Computed values

La2Zn2Ge (space group C2/m); r2SCAN; unscreened plasma frequency 1.52 eV; Fermi-surface rms average of v$_F$ 2.87 ×10⁵ m/s; ρλ 66.8 ×10⁻¹⁶ Ω m²; lowest plasma frequency ω$_p$ 1.33 eV; largest principal value of ω$_p$ 1.72 eV; ρλ product along the best axis 54.0 ×10⁻¹⁶ Ω m²
cubic Ce$_2$Rh$_6$P (space group Fm$\bar{3}$m, No. 225); r2SCAN; unscreened plasma frequency 2.93 eV; Fermi-surface rms average of v$_F$ 2.89 ×10⁵ m/s; ρλ 18.2 ×10⁻¹⁶ Ω m²
tetragonal SrAu$_8$Zn$_4$ (space group I4/mmm, No. 139); r2SCAN; unscreened plasma frequency 5.83 eV; Fermi-surface rms average of v$_F$ 9.38 ×10⁵ m/s; ρλ 14.2 ×10⁻¹⁶ Ω m²; lowest plasma frequency ω$_p$ 5.69 eV; largest principal value of ω$_p$ 5.90 eV; ρλ product along the best axis 14.0 ×10⁻¹⁶ Ω m²
orthorhombic Ba$_6$Au$_5$Bi (space group Immm, No. 71); r2SCAN; unscreened plasma frequency 2.81 eV; Fermi-surface rms average of v$_F$ 3.71 ×10⁵ m/s; ρλ 25.2 ×10⁻¹⁶ Ω m²; lowest plasma frequency ω$_p$ 2.42 eV; largest principal value of ω$_p$ 3.03 eV; ρλ product along the best axis 21.8 ×10⁻¹⁶ Ω m²
rhombohedral BaPd$_2$Pt (space group R$\bar{3}$m, No. 166); r2SCAN; unscreened plasma frequency 1.80 eV; Fermi-surface rms average of v$_F$ 1.84 ×10⁵ m/s; ρλ 35.2 ×10⁻¹⁶ Ω m²; lowest plasma frequency ω$_p$ 1.77 eV; largest principal value of ω$_p$ 1.85 eV; ρλ product along the best axis 26.7 ×10⁻¹⁶ Ω m²
tetragonal Pd$_5$Au$_2$Sn (space group I4/mmm, No. 139); r2SCAN; unscreened plasma frequency 3.43 eV; Fermi-surface rms average of v$_F$ 6.56 ×10⁵ m/s; ρλ 28.6 ×10⁻¹⁶ Ω m²; lowest plasma frequency ω$_p$ 3.32 eV; largest principal value of ω$_p$ 3.49 eV; ρλ product along the best axis 27.2 ×10⁻¹⁶ Ω m²
FeIrS4 (space group P21/c); r2SCAN; unscreened plasma frequency 2.28 eV; Fermi-surface rms average of v$_F$ 2.33 ×10⁵ m/s; ρλ 24.4 ×10⁻¹⁶ Ω m²; lowest plasma frequency ω$_p$ 2.07 eV; largest principal value of ω$_p$ 2.43 eV; ρλ product along the best axis 22.5 ×10⁻¹⁶ Ω m²
orthorhombic YPd$_2$Sn$_4$ (space group Pnma, No. 62); r2SCAN; unscreened plasma frequency 2.70 eV; Fermi-surface rms average of v$_F$ 4.14 ×10⁵ m/s; ρλ 30.3 ×10⁻¹⁶ Ω m²; lowest plasma frequency ω$_p$ 2.29 eV; largest principal value of ω$_p$ 3.22 eV; ρλ product along the best axis 21.7 ×10⁻¹⁶ Ω m²